We ran HSE03 on an Ag<sub>In</sub> center in rock salt InP [Fm-3m] (6.25% Ag substitution) and found that its density of states within about 0.4 eV of the Fermi level is 0.381 states/eV per atom.
When Pd4NiPt4 [I4/mmm] is calculated with DFT (LDA), the density of states within about 0.4 eV of the Fermi level is 1.650 states/eV per atom, the spin polarisation near the Fermi level is -11.18 % and the largest spin moment on one atom is 0.605 μB.
We ran DFT (r2SCAN) on an As<sub>S</sub> center (site 2 of 3) in Ag<sub>2</sub>GeSbS<sub>4</sub> [Pmn2<sub>1</sub>] (1/16 substitution) (remark: doubtful: the cells may differ in a second way, such as a distortion that only some of them made, so their differences needn't come from the stated change) and found that its density of states within about 0.4 eV of the Fermi level is 0.140 states/eV per atom.
When a V<sub>Ba</sub><sup>0</sup> center in BaFeP [P4/nmm] (24-atom simulation cell) is calculated with DFT (r2SCAN), the density of states within about 0.4 eV of the Fermi level is 0.754 states/eV per atom.
When a V<sub>Pd</sub><sup>0</sup> center (site 2 of 4) in TiPd<sub>9</sub>Al<sub>2</sub> [P4/mmm] (48-atom simulation cell) is calculated with DFT (r2SCAN), the density of states within about 0.4 eV of the Fermi level is 0.503 states/eV per atom.
When a Cl<sub>O</sub> center in Sr<sub>2</sub>TiCrO<sub>6</sub> [Fm-3m] (1/24 substitution) is calculated with DFT (PBEsol), the density of states within about 0.4 eV of the Fermi level is 0.261 states/eV per atom, the spin polarisation near the Fermi level is 98.05 %, the net spin moment of the cell is 9 μB and the largest spin moment on one atom is 1.827 μB.
When a V<sub>As</sub><sup>0</sup> center (next to 2 Mo, 1 P and 1 W) in W<sub>2</sub>Mo<sub>2</sub>P<sub>5</sub>As<sub>3</sub> [Cm] (36-atom simulation cell) is calculated with r2SCAN+SOC, the density of states within about 0.4 eV of the Fermi level is 0.331 states/eV per atom.
When In<sub>6</sub>N<sub>2</sub>P<sub>3</sub>Sb [Pm] is calculated with DFT (LDA), the density of states within about 0.4 eV of the Fermi level is 0.112 states/eV per atom.
We ran DFT (PBEsol) on Hf substituting for Ta (next to 2 Nb, 2 Ta and 4 W) in Ta2NbW5 [P2/m] (12.5% Hf) and found that its density of states within about 0.4 eV of the Fermi level is 0.586 states/eV per atom.
When La<sub>9</sub>In<sub>3</sub>O<sub>2</sub> [P-3m1] is calculated with r2SCAN+SOC, the density of states within about 0.4 eV of the Fermi level is 0.878 states/eV per atom.
When a Ba<sub>Sr</sub> center (9-fold site) in Sr<sub>3</sub>Cu<sub>2</sub>O<sub>7</sub> [I4/mmm] (1/12 substitution) is calculated with rev-vdW-DF2, the density of states within about 0.4 eV of the Fermi level is 0.537 states/eV per atom.
When In2SnGeTe4 [P2/m] is calculated with LDA (VWN), the density of states within about 0.4 eV of the Fermi level is 0.424 states/eV per atom.
When an O<sub>N</sub> center in Ba<sub>2</sub>IrGaN [P4/mmm] (25% O substitution) is calculated with DFT (PBEsol), the density of states within about 0.4 eV of the Fermi level is 0.585 states/eV per atom.
When NbMo<sub>3</sub>S<sub>4</sub>Se<sub>4</sub> [P-6m2] is calculated with HSE06+D3(BJ), the density of states within about 0.4 eV of the Fermi level is 0.173 states/eV per atom.
We ran r2SCAN+rVV10 on TaW<sub>2</sub>MoAs<sub>6</sub> [Cm] and found that its density of states within about 0.4 eV of the Fermi level is 0.388 states/eV per atom.
When a B<sub>C</sub> center (next to 3 Ta and 3 Ti) in TaTi<sub>2</sub>C<sub>3</sub> [P-3m1] (1/12 substitution) is calculated with DFT (r2SCAN), the density of states within about 0.4 eV of the Fermi level is 0.228 states/eV per atom.